DFT (r2SCAN) run on In2SbAlAs4 (space group R3m) finished: lowest Γ-point phonon frequency excluding acoustic modes (imaginary reported as negative) = 41.58 cm⁻¹